[GFN1-xTB (tight binding)] Si4C [No. 12], neutral vacancy on the silicon sublattice (site 2 of 4), 30-atom cell: electronic density of states near the Fermi level (within about 0.4 eV) = 0.322 states/eV per atom
[r²SCAN+rVV10] Mg4YCu [No. 65]: electronic density of states near the Fermi level (within about 0.4 eV) = 0.498 states/eV per atom
[PBEsol] NbVMoSi [No. 40]: electronic density of states near the Fermi level (within about 0.4 eV) = 0.748 states/eV per atom, Voigt–Reuss–Hill shear modulus = 119.3 GPa, Young's modulus (Voigt–Reuss–Hill average) = 303.9 GPa, maximum zone-centre phonon frequency ω_max of the modelled cell = 331.9 1/cm, ΔH_mix relative to V2MoSi (P42/mmc) and Nb2MoSi (P42/mmc) = 12.35 meV per atom, polycrystalline Poisson's ratio ν (Hill average) = 0.274
[HSE12s] Au12Ge [Im-3], Pd substituting for Au, 1 in 24 (remark: doubtful): electronic density of states near the Fermi level (within about 0.4 eV) = 0.302 states/eV per atom
[vdW-DF2] AlB2-type ScZn2, neutral vacancy on the zinc sublattice, 36-atom cell: electronic density of states near the Fermi level (within about 0.4 eV) = 0.774 states/eV per atom
[PBEsol] La6CN2O3 [No. 12]: electronic density of states near the Fermi level (within about 0.4 eV) = 0.260 states/eV per atom
[HSE06] Y4SnSbS2 [No. 10]: electronic density of states near the Fermi level (within about 0.4 eV) = 0.273 states/eV per atom, Voigt–Reuss–Hill shear modulus = 43.62 GPa, Young's modulus (Voigt–Reuss–Hill average) = 108.5 GPa, maximum zone-centre phonon frequency ω_max of the modelled cell = 241.7 1/cm, polycrystalline Poisson's ratio ν (Hill average) = 0.244, longitudinal sound velocity vl (polycrystalline) = 4.883 km s⁻¹
[PBEsol] ZrTi3Fe4 [No. 123], neutral titanium-on-zirconium antisite defect, 32-atom cell (remark: doubtful): electronic density of states near the Fermi level (within about 0.4 eV) = 0.560 states/eV per atom
[optPBE-vdW] BaMoO3 [No. 194], neutral vacancy on the barium sublattice (site 1 of 2), 40-atom cell: electronic density of states near the Fermi level (within about 0.4 eV) = 0.391 states/eV per atom
[r2SCAN] ζ′-Au5Sn: electronic density of states near the Fermi level (within about 0.4 eV) = 0.270 states/eV per atom
[PBEsol] Ba2NiO4 [No. 139], neutral vacancy on the oxygen sublattice (next to 1 Ni), 35-atom cell: electronic density of states near the Fermi level (within about 0.4 eV) = 0.707 states/eV per atom
[r²SCAN+SOC] IrRh6Zn [P4/mmm]: electronic density of states near the Fermi level (within about 0.4 eV) = 1.002 states/eV per atom
[HSE03] Y3Sc2Sb3 [No. 193]: electronic density of states near the Fermi level (within about 0.4 eV) = 0.679 states/eV per atom, Voigt–Reuss–Hill shear modulus = 43.64 GPa, Young's modulus (Voigt–Reuss–Hill average) = 109.3 GPa, stiffness matrix element C11 = 140.5 GPa, stiffness matrix element C12 = 64.35 GPa, stiffness matrix element C13 = 27.36 GPa
[OFR2] CoPdNi6 [No. 65], neutral cobalt-on-nickel antisite defect (site 2 of 3), 32-atom cell: electronic density of states near the Fermi level (within about 0.4 eV) = 1.241 states/eV per atom, spin polarization ratio near the Fermi energy = -69.88 %, M_tot per cell = 25.45 μB, maximum atom-resolved spin moment = 1.833 μB
[r2SCAN] Yb8AlPt7Bi8 [No. 42], close pair (remark: doubtful): electronic density of states near the Fermi level (within about 0.4 eV) = 5.441 states/eV per atom, E(pair) − E(isolated defects) = 0.131 eV
[HSE06] Ba2PdCu3Sb4 [No. 115] (remark: doubtful): electronic density of states near the Fermi level (within about 0.4 eV) = 0.312 states/eV per atom
[HSE06] ScTaRuIr [F-43m], Hf substituting for Ta, 1 in 8: electronic density of states near the Fermi level (within about 0.4 eV) = 0.622 states/eV per atom
[BEEF-vdW] NbW4AlN6 [No. 156], neutral aluminum-on-tungsten antisite defect (site 3 of 4), 48-atom cell: electronic density of states near the Fermi level (within about 0.4 eV) = 0.542 states/eV per atom
[WC] PtAuAg2 [R-3m] (remark: doubtful): electronic density of states near the Fermi level (within about 0.4 eV) = 0.382 states/eV per atom
[HSE06] Mg2NbIn [No. 123], cadmium substitutional on indium, 1 in 8: electronic density of states near the Fermi level (within about 0.4 eV) = 0.305 states/eV per atom
[PBEsol] Zr5TaZn4 [No. 123], neutral vacancy on the zirconium sublattice (site 1 of 3), 40-atom cell: electronic density of states near the Fermi level (within about 0.4 eV) = 0.912 states/eV per atom
[r2SCAN] Ba2MoO4 [I4/mmm]: electronic density of states near the Fermi level (within about 0.4 eV) = 0.391 states/eV per atom
[LDA] TaSn3S2Se6 [No. 156], neutral vacancy on the selenium sublattice (site 1 of 6), 48-atom cell (remark: doubtful: the average over energy may be far from the value at the Fermi level itself, and can even change the other way): electronic density of states near the Fermi level (within about 0.4 eV) = 0.180 states/eV per atom
[r2SCAN] Co2NiRu5Ge2Si6 [No. 1]: electronic density of states near the Fermi level (within about 0.4 eV) = 0.498 states/eV per atom, ΔH_mix relative to CoNi3GeSi3 (R3) and CoRu3GeSi3 (R3) = -2.694 meV per atom
[HSE06] Sr2CaTaO6 [P21/c], Y substituting for Ca, 1 in 4: electronic density of states near the Fermi level (within about 0.4 eV) = 0.623 states/eV per atom
[HSE06] L12 Fe3Ga [Pm-3m], Pd substituting for Fe, 1 in 24: electronic density of states near the Fermi level (within about 0.4 eV) = 0.349 states/eV per atom, spin polarization ratio near the Fermi energy = -35.02 %, M_tot per cell = 61.25 μB, maximum atom-resolved spin moment = 2.929 μB
[PBEsol] diplatinum silicide [No. 157], lead substitutional on silicon (site 1 of 2), 1 in 9: electronic density of states near the Fermi level (within about 0.4 eV) = 0.193 states/eV per atom
[r²SCAN+rVV10] Sn3Si2 [No. 74], neutral tin-on-silicon antisite defect (site 1 of 2), 30-atom cell: electronic density of states near the Fermi level (within about 0.4 eV) = 0.077 states/eV per atom
[HISS] Sc4Ge3 [No. 220], tin substitutional on germanium, 8.33% Sn: electronic density of states near the Fermi level (within about 0.4 eV) = 0.372 states/eV per atom
[HSE06] MoCrP4 [Cm]: electronic density of states near the Fermi level (within about 0.4 eV) = 0.134 states/eV per atom
[r²SCAN+SOC] SrMg2Rh [No. 160], cadmium substitutional on magnesium (site 1 of 2), 1 in 16: electronic density of states near the Fermi level (within about 0.4 eV) = 0.469 states/eV per atom
[PBEsol] EuCa6 [No. 148]: electronic density of states near the Fermi level (within about 0.4 eV) = 1.734 states/eV per atom, spin polarization ratio near the Fermi energy = 24.71 %, maximum atom-resolved spin moment = 7.120 μB